Calculated properties

Sc₇CoCl₁₂ (112̄0) in R3̄, top layer Cl, then Cl, from the bulk band edges by r2SCAN => VBM depth below vacuum 4.19 eV
ZnY₂S₄ (100) in Pnma, top layer Y, then 2 S, from the bulk band edges by r2SCAN => VBM depth below vacuum 6.68 eV
Fe₅O₈ (100) in C2/m, top layer Fe, then 2 O, from the bulk band edges by r2SCAN => VBM depth below vacuum 4.91 eV
ReO₂F₃ (104̄) in P2₁/c, top layer O₀.₅F₀.₅ (out of ReO₂F₂), then Re₀.₅O₀.₅F₀.₅ (out of ReO₂F₂), half a layer of F, half a layer of F, Re₀.₅O₁.₅F₁.₅ (out of ReO₂F₂), ReO₁.₅F₁.₅ (out of ReO₂F₂) and F, from the bulk band edges by HSE06 => VBM depth below vacuum 10.38 eV
stannite SnMnCu₂Se₄ (103), top layer Se, then Mn, from the bulk band edges by r2SCAN => VBM depth below vacuum 5.67 eV
Ga₂Ag₂Te₃S (110) in C2, top layer Ag, then Te, from the bulk band edges by HSE06 => VBM depth below vacuum 5.52 eV
Bi₂O₅Te (120) in Aem2, top layer Te, then BiO, from the bulk band edges by r²SCAN+rVV10 => VBM depth below vacuum 5.26 eV
V₃CrO₉ (100) in C2/c, top layer half a layer of Cr, then O, from the bulk band edges by HSE06 => VBM depth below vacuum 7.88 eV
alpha-FeP4 in P21/c, (001) surface, ending in P over 2 P and P, from the bulk band edges by r2SCAN => VBM depth below vacuum 5.38 eV
KNOF₂ (001) in Pnma, top layer O, then K, from the bulk band edges by r2SCAN => VBM depth below vacuum 6.80 eV
C₃H₁₂Li₂N₆O₇S (111̄) in C2/c, top layer H₃O, then Li, from the bulk band edges by r²SCAN+rVV10 => VBM depth below vacuum 6.53 eV
Al8SbAs7 in F-43m, (100) surface, ending in half a plane of Al over SbAs3, from the bulk band edges by HSE06 => VBM depth below vacuum 5.49 eV
Ru₃HfBa₄O₁₂ (0001) in R3̄m, top layer 3 O, then Ba and Ru, from the bulk band edges by HSE06 => VBM depth below vacuum 5.39 eV
Nb₂Mg₃O₈ (201̄) in C2/m, top layer Mg₂O₂, then O, from the bulk band edges by r2SCAN => VBM depth below vacuum 6.34 eV
tetragonal Ruddlesden-Popper Hf₂Sr₃O₇ (110) in I4/mmm, top layer half a layer of O, then Sr₃Hf₂O₃, from the bulk band edges by HSE06 => VBM depth below vacuum 6.67 eV
CoMgBaF₆ (111) in C2/c, top layer F, then F and Co, from the bulk band edges by HSE06 => VBM depth below vacuum 6.65 eV
BeZnTe₂ (100) in Pmn2₁, top layer BeZnTe2, then BeZnTe2, from the bulk band edges by r²SCAN+rVV10 => VBM depth below vacuum 5.31 eV
Cu₂Mg₂Sr₃Sb₄ (101̄1) in P3̄m1, top layer Cu, then Sb, Sr, Mg and Sb, from the bulk band edges by r²SCAN+rVV10 => VBM depth below vacuum 3.44 eV
AlNa₃S₃ (102̄) in P2₁/c, top layer Na, then Na and 2 S, from the bulk band edges by r2SCAN => VBM depth below vacuum 4.56 eV
LiTa3O8 in P21/c, (10-1) surface, ending in O over 2 O and O, from the bulk band edges by r2SCAN => VBM depth below vacuum 9.18 eV
MnPSe₃ (101̄1) in R3̄, top layer P, then Se, from the bulk band edges by HSE06 => VBM depth below vacuum 6.32 eV
ScAl2F9 in P-3m1, (01-11) surface, ending in half a plane of F over F and ScAl2F6, from the bulk band edges by HSE06 => VBM depth below vacuum 12.50 eV
La₃SiN₄F (011) in Pnma, top layer F, then La, from the bulk band edges by HSE06 => VBM depth below vacuum 3.09 eV
C6H8CdN10O4 in C2/c, (110) surface, ending in H over N, from the bulk band edges by HSE06 => VBM depth below vacuum 7.71 eV
ZnCdMg₂Se₄ (102) in I4̄2m, top layer ZnCdMg2Se4, then ZnCdMg2Se4, from the bulk band edges by HSE06 => VBM depth below vacuum 6.61 eV
Y₅La₁₁O₂₄ (011) in C2, top layer 3 O, then 3 O and 6 O, from the bulk band edges by r2SCAN => VBM depth below vacuum 5.31 eV
TiBa₂OF₆ (010) in Cc, top layer F, then BaF, from the bulk band edges by HSE06 => VBM depth below vacuum 8.59 eV
ordered Hg₀.₂Cd₀.₈S (112̄0) in R3m, top layer HgCd₄S₅, then HgCd₄S₅, from the bulk band edges by r²SCAN+rVV10 => VBM depth below vacuum 6.07 eV
Zr2Ni2GaBi in I-42d, (112) surface, ending in GaBi over 2 Ni, from the bulk band edges by r2SCAN => VBM depth below vacuum 5.05 eV
VMnCa₂O₆ (010) in P2₁/m, top layer Ca₂O₂, then 2 O, from the bulk band edges by HSE06 => VBM depth below vacuum 3.67 eV
ordered Hg₀.₅Cd₀.₅Te (100) in P4̄m2, top layer half a layer of HgTe, then CdTe, from the bulk band edges by HSE06 => VBM depth below vacuum 5.54 eV
Ca2BeSi2O7 in P-421m, (110) surface, ending in SiO over 2 O, from the bulk band edges by r2SCAN => VBM depth below vacuum 7.50 eV